DFT results

Formula & Symmetry & Case & Method & Remark & Result & experimental value \\
\hline
RhNiCu6 & P4/mmm & - & GGA-PBEsol & - & lowest zone-center optical phonon frequency (negative if imaginary) 122.0 1/cm; phonon-limited basal-plane resistivity at room temperature 7.538 micro-ohm cm; c-axis electron-phonon resistivity at room temperature 6.828 micro-ohm cm; λ_ep 0.173; electron MFP at room temperature 13.51 nm & - \\
BiTlAg2Cl6 & R3 & +2% biaxial strain in the (0001) plane & DD-PBE0 & - & theoretical minimum direct band gap 4.861 eV & - \\
Na2KAs & Pmmn & - & r²SCAN & - & E_f -0.5 eV atom⁻¹ & - \\
InAgSr & Imm2 & - & HSE12s & - & theoretical energy band gap 0.0 eV & - \\
Sr3AsBi & Pmmn & - & SevenNet-0 (machine-learned potential) & - & lowest zone-center optical phonon frequency (negative if imaginary) 25.84 1/cm & - \\
Zn3Ca2SrBa6 & Cmm2 & +3% biaxial strain in the (001) plane & GGA-PBEsol & - & electronic DOS in a window of about ±0.4 eV centered on the Fermi energy 1.201 states/eV per atom; average in-plane stress (tensile positive) 0.890 GPa & - \\
Ga4NAs2Sb & I-42m & at 0.5 GPa & GGA-PBEsol & without LO-TO splitting & maximum zone-center phonon frequency (no LO-TO splitting) 527 1/cm & - \\
GaZn2NaO4 & I-42m & +2% biaxial strain in the (110) plane, other dimensions held & GGA-PBEsol & - & lowest zone-center optical phonon frequency (negative if imaginary) 136.1 1/cm; ε_∞ (isotropic average) 4.111; directionally averaged long-wavelength refractive index 2.027 & - \\
HfTaW & Imma & - & r²SCAN & - & lattice constant a 5.350 Å; b 5.554 Å; c lattice constant 7.654 Å; density 15.87 g/cm³; mean nearest-neighbour distance 2.850 Å & - \\
ZnHfN2 & P3m1 & at 15 GPa & GW (G0W0 from r²SCAN) & - & theoretical minimum direct band gap 4.011 eV & - \\
NbLaCa2O6 & R3 & - & r²SCAN & - & ε(0) 21 & Ca(La0.5Nb0.5)O3 (alloy, perovskite, P21/c): static permittivity = 23 (ceramic, microwave frequency) \\
AlSCl & P3m1 & - & rVV10 & - & theoretical minimum direct band gap 3.551 eV & - \\
ordered Mo0.25W0.75S3 & P4 & - & HSE06+D3 & - & theoretical energy band gap 1.8 eV & - \\
AgAu2 & Immm & - & r²SCAN & without LO-TO splitting & maximum zone-center phonon frequency (no LO-TO splitting) 133 1/cm & - \\
PtNiRu2O8 & Immm & - & HSE06 & - & largest on-site spin moment 1.717 Bohr magnetons & - \\
BiAlSe2 & C2/c & - & GGA-PBEsol & - & V/N 25 Å³ per atom & - \\
full-Heusler AlCo2Mn & - & +1.6% biaxial strain in the (001) plane & r²SCAN+rVV10 & - & V/N 11 Å³ per atom & - \\
lunar caustic & R-3c & - & r²SCAN & without LO-TO splitting & maximum zone-center phonon frequency (no LO-TO splitting) 1325 1/cm & - \\
AlW2Mo3 & P4/mmm & - & HSE06 & - & E_f 0.0 eV atom⁻¹ & - \\
Cs3KGaI5 & P1 & - & GGA-PBEsol & - & ε_∞ (isotropic average) 3.365; directionally averaged long-wavelength refractive index 1.834 & - \\
GaNaRb2I4 & P2/m & at 2 GPa & GGA-PBEsol & - & lowest zone-center optical phonon frequency (negative if imaginary) 21.94 1/cm; ε_∞ (isotropic average) 4.156; directionally averaged long-wavelength refractive index 2.039 & - \\
AuRh & I4_1/amd & on the lattice of RhPt & r²SCAN & - & electronic DOS in a window of about ±0.2 eV centered on the Fermi energy 0.703 states/eV per atom; ⟨v_F⟩ 4.413 10⁵ m/s; spin polarization near E_F -42.66 %; largest on-site spin moment 0.971 Bohr magnetons & - \\
Cd2ZnSe3 & Imm2 & - & LDA & - & V/N 25 Å³ per atom & - \\
Ta4Mo & R-3m & - & HSE06 & without LO-TO splitting & maximum zone-center phonon frequency (no LO-TO splitting) 218 1/cm & - \\
PdAg3 & Pm-3m & - & r²SCAN+SOC & - & E_f -0.1 eV atom⁻¹ & - \\
Ba4S3O & C2/m & - & r²SCAN & - & CBM effective mass 0.60 m_e & - \\
MgLiSb & P6_3mc & - & GGA-PBEsol & - & E_f -0.5 eV atom⁻¹ & - \\
AlTl3In3As7 & R3m & - & GGA-PBEsol & - & V/N 28 Å³ per atom & - \\
GaAl2BP4 & R3m & - & r²SCAN & without LO-TO splitting & maximum zone-center phonon frequency (no LO-TO splitting) 725 1/cm & - \\
ZnRu2Sc3 & P4/mmm & - & GGA-PBEsol & - & intrinsic resistivity at 300 K 12 micro-ohm cm & - \\
Ti3Se & Cmcm & on the lattice of Ti3S & HSE06 & without LO-TO splitting & maximum zone-center phonon frequency (no LO-TO splitting) 363 1/cm & - \\
InNbMg2 & P4/mmm & - & HSE06 & without LO-TO splitting & maximum zone-center phonon frequency (no LO-TO splitting) 302 1/cm & - \\